{"formula": "PtRhScMg", "sg": "P-42m", "xc": "DFT (LDA)", "density of electronic states g(E) within roughly 0.4 eV on either side of the Fermi level [states/eV per atom]": 0.369}
{"formula": "Hf6N6TeS2", "sg": "P-31m", "xc": "DFT-PBEsol", "atomic volume [Å^3/atom]": 14.7}
{"formula": "FeAcKH6", "sg": "P3m1", "xc": "DFT-PBEsol", "GH [GPa]": 25.21, "E_Hill [GPa]": 62.40, "elastic constant C11 [GPa]": 117.9, "elastic constant C12 [GPa]": 34.17, "elastic constant C13 [GPa]": 12.95}
{"formula": "AlAgTe2", "sg": "Pna2_1", "xc": "DFT-HSE06", "volumetric mass density [g/cc]": 5.244, "mean NN distance [Å]": 2.664, "unit cell dimension a [Å]": 7.561, "unit-cell parameter b [Å]": 8.964, "c-axis lattice parameter [Å]": 7.290, "average distance from the Te site to its 4 nearest neighbors [Å]": 2.721}